Relaxed structures from a DFT study of Hf on Al's site next to Zr on Al's site in Al2O3 (R-3c)

They can include metastable forms, forms that only their symmetry keeps from distorting, and reference structures, such as a clean host or a free molecule. Many lattices were held, and may come from another functional. Learned potentials proposed many of the starting structures, and made any amorphous part.

A supercell with the defect (74 Al, 1 Hf, 114 O and 1 Zr atoms, charge -2), relaxed in r2SCAN:
190
Lattice="4.7596 10.9917 -4.3321 7.1393 -9.6178 -4.3321 -11.8989 -1.374 -4.3321" pbc="T T T"
Al 0.001 -0.025 -11.129
Al 0.028 -2.79 -10.641
Al -2.367 1.364 -10.582
Al 2.38 1.374 -10.604
O -0.68 -1.312 -9.908
O -3.119 -5.388 -9.757
O -0.914 -4.162 -9.806
O -3.103 -2.883 -9.802
O 1.661 -2.87 -9.761
O -3.322 -0.017 -9.793
O 1.493 -0.018 -9.77
O -0.674 1.28 -9.828
O 1.661 2.862 -9.756
O -0.905 4.148 -9.804
O 4.032 -1.259 -9.746
O 6.197 0.018 -9.722
O 4.015 1.263 -9.738
O -3.097 2.843 -9.728
O -3.108 5.372 -9.738
Al -2.314 -1.424 -9.034
Al -4.764 -5.493 -8.904
Al -0.004 -5.496 -8.912
Al 2.398 -1.399 -8.9
Al 7.14 -1.355 -8.907
Al -4.774 2.728 -8.882
Al 4.743 2.742 -8.885
Al 0.015 2.77 -8.947
Al -2.39 6.869 -8.905
Al 0.093 -0.002 -8.511
Al -4.759 -8.244 -8.435
Al -2.376 -4.154 -8.447
Al 2.382 -4.126 -8.42
Al -4.784 -0.027 -8.437
Al 4.752 0.003 -8.411
Al 9.526 -0.002 -8.448
Al -2.363 4.139 -8.428
Al 2.403 4.144 -8.423
Al -4.751 8.243 -8.44
O -1.532 -0.234 -7.959
O -1.557 -2.744 -7.707
O -3.922 -1.437 -7.689
O -1.283 2.924 -7.676
O -3.829 -9.626 -7.602
O -6.408 -8.356 -7.587
O -1.667 -8.356 -7.578
O -4.027 -6.76 -7.588
O 0.711 -6.758 -7.562
O -6.218 -5.492 -7.594
O -1.464 -5.522 -7.595
O 0.741 -4.266 -7.591
O -4.03 -4.241 -7.588
O 5.495 -4.206 -7.572
O -6.426 -2.64 -7.579
O 3.127 -2.636 -7.594
O 7.862 -2.628 -7.588
O 0.954 -1.401 -7.605
O 5.675 -1.369 -7.578
O 10.446 -1.396 -7.632
O -6.447 -0.12 -7.588
O 3.11 -0.11 -7.575
O 7.865 -0.109 -7.595
O -4.216 1.478 -7.593
O 0.743 1.493 -7.6
O 5.476 1.485 -7.576
O 10.244 1.484 -7.607
O 8.061 2.747 -7.574
O -6.267 2.778 -7.561
O 3.305 2.751 -7.583
O -4.015 4.001 -7.568
O 5.48 4.014 -7.563
O 0.808 4.084 -7.563
O -6.393 5.603 -7.596
O -1.649 5.641 -7.585
O 3.125 5.621 -7.58
O -3.837 6.869 -7.581
O -6.39 8.122 -7.635
O -1.667 8.145 -7.574
O -4.03 9.726 -7.581
O 3.279 -5.438 -7.505
O 0.922 6.875 -7.549
Al 9.521 -2.749 -6.764
Al -7.119 -6.873 -6.738
Al -2.392 -6.871 -6.738
Al 2.352 -6.825 -6.687
Al -4.768 -2.752 -6.729
Al 0.029 -2.808 -6.749
Al 4.756 -2.74 -6.732
Zr -2.28 1.278 -6.654
Al -7.155 1.376 -6.741
Al 2.37 1.378 -6.734
Al 7.133 1.378 -6.741
Al -4.744 5.484 -6.736
Al 0.001 5.539 -6.735
Al 4.763 5.494 -6.73
Al -2.395 9.618 -6.722
Al -4.755 -5.476 -6.267
Al -0.013 -5.516 -6.254
Al -7.157 -1.373 -6.267
Al 7.13 -1.369 -6.266
Hf -2.302 -1.208 -6.259
Al -9.535 2.743 -6.262
Al 0.053 2.889 -6.271
Al -2.379 6.88 -6.259
Al 2.383 6.882 -6.263
Al 2.369 -9.594 -6.202
Al 4.755 -5.489 -6.222
Al 2.36 -1.379 -6.246
Al -4.778 2.741 -6.222
Al 4.746 2.746 -6.249
Al 7.149 6.854 -6.247
O 4.029 -9.723 -5.402
O 1.622 -8.13 -5.357
O 6.408 -8.136 -5.421
O -0.926 -6.881 -5.409
O 3.826 -6.85 -5.365
O -3.103 -5.609 -5.421
O 1.636 -5.619 -5.386
O 6.414 -5.598 -5.399
O -0.724 -4.063 -5.419
O -5.539 -4.029 -5.426
O 4.057 -4.007 -5.391
O -8.065 -2.751 -5.414
O 1.553 -2.821 -5.434
O 6.221 -2.736 -5.415
O -0.476 -1.645 -5.363
O -10.24 -1.495 -5.411
O -5.534 -1.481 -5.399
O 4.022 -1.484 -5.415
O -7.894 0.108 -5.419
O 1.611 0.132 -5.432
O 6.375 0.11 -5.445
O -10.445 1.385 -5.404
O -5.749 1.389 -5.381
O 3.822 1.37 -5.417
O -7.899 2.64 -5.407
O 6.388 2.635 -5.434
O 1.692 2.673 -5.434
O -5.502 4.242 -5.414
O 4.03 4.241 -5.414
O -0.732 4.339 -5.418
O -3.299 5.518 -5.406
O 1.472 5.523 -5.395
O 6.224 5.485 -5.404
O -0.731 6.806 -5.417
O 4.042 6.763 -5.428
O 6.433 8.328 -5.406
O 1.653 8.363 -5.415
O 3.834 9.627 -5.438
O -3.426 -2.84 -5.343
O -0.783 1.77 -5.165
O -3.23 2.757 -5.241
O -3.304 0.213 -5.1
Al -0.199 0.089 -4.851
Al 4.767 -8.239 -4.569
Al -2.375 -4.112 -4.581
Al 2.411 -4.146 -4.561
Al -9.537 -0.01 -4.587
Al 4.739 0.002 -4.574
Al 2.386 4.131 -4.568
Al 4.768 8.26 -4.608
Al -4.894 -0.005 -4.482
Al -2.375 4.166 -4.535
Al 2.373 -6.883 -4.062
Al -4.774 -2.757 -4.072
Al 0.068 -2.75 -4.053
Al 4.761 -2.743 -4.086
Al -7.18 1.396 -4.089
Al 2.331 1.359 -4.086
Al 0.002 5.518 -4.094
Al 4.755 5.503 -4.091
Al -2.496 1.441 -3.972
O -1.65 -2.851 -3.262
O -1.468 0.017 -3.272
O 3.288 -0.012 -3.259
O 0.907 4.127 -3.251
O 3.097 5.383 -3.262
O 3.118 -5.396 -3.231
O 0.944 -4.144 -3.235
O 3.128 -2.876 -3.232
O -4.096 -1.276 -3.172
O 0.761 -1.312 -3.18
O -6.275 0.017 -3.219
O 0.759 1.276 -3.19
O -1.699 2.908 -3.158
O 3.096 2.859 -3.248
O -4.104 1.306 -3.096
Al -2.391 -1.359 -2.426
Al 2.382 -1.388 -2.404
Al -0.011 2.74 -2.413
Al 0.024 -0.009 -2.014
